With AM05, we obtain for the (100) surface of Ta2WMo2 (C2/m) (19.4 Å film) a WF of 3.6 eV.
Calculations on the (11-20) face of PtAg (P-6m2, no. 187) (8.4 Å slab) with PBEsol+SOC yield a WF of 4.6 eV.
With r2SCAN, we obtain for a free-standing 2D crystal of ZrTi₂SnTe₈ (P2/m, no. 10) (number of layers: 3) a WF of 5.1 eV.
Calculations on the (100) surface of CaAg2P2 (I4/mmm) (8.4 Å film) with LDA yield a WF of 4.0 eV.
With PBE+D3(BJ), we obtain for the (11-20) face of ZnSnBi₂ (R3m, no. 160) (9.2 Å slab) a WF of 4.0 eV.
Calculations on the (110) surface of K (Im-3m) (7.5 Å film) with WC yield a WF of 2.4 eV. Experimentally, it has a work function of 2.39 eV (single crystal, (110) face).
Calculations on the (100) face of HfNi₂Si₂ (I4/mmm, no. 139) (5.6 Å slab) with r2SCAN yield a WF of 4.7 eV.
With r2SCAN, we obtain for the (001) face of Pd₄S (P-42₁c, no. 114) (8.3 Å slab) a WF of 4.7 eV.